Calculated properties

Q: What does transition-state theory with Eckart tunneling on CCSD(T)//ωB97X-D3(BJ) give for InF₃ + PH₃ → In(PH₂)F₂ + HF (gas-phase protonolysis) (remark: the same calculation in ωB97M-V missed its lab check on rates; its basis overbinds saddles with such heavy atoms, so the barrier is probably too low)?
A: The log10 of the high-pressure-limit rate constant (cm³ molecule⁻¹ s⁻¹) at 100 °C is -15.1, the log10 of the high-pressure-limit rate constant (cm³ molecule⁻¹ s⁻¹) at 200 °C is -14.7, the log10 of the high-pressure-limit rate constant (cm³ molecule⁻¹ s⁻¹) at 300 °C is -14.4 and the log10 of the high-pressure-limit rate constant (cm³ molecule⁻¹ s⁻¹) at 400 °C is -14.2.

Task: estimate the transition-state theory with Eckart tunneling on r2SCAN-D4//ωB97X-D3(BJ) result for the gas-phase oxidative addition Ru(chd)(CO)2 + HF → RuH(chd)F(CO)2 (chd: 1,3-cyclohexadiene) (remark: the same calculation in ωB97M-V missed its lab check on rates; may be far slower at low pressure).
Answer: log10 of the high-pressure-limit rate constant (cm³ molecule⁻¹ s⁻¹) at 100 °C -22.8, log10 of the high-pressure-limit rate constant (cm³ molecule⁻¹ s⁻¹) at 200 °C -20.8, log10 of the high-pressure-limit rate constant (cm³ molecule⁻¹ s⁻¹) at 300 °C -19.4 and log10 of the high-pressure-limit rate constant (cm³ molecule⁻¹ s⁻¹) at 400 °C -18.5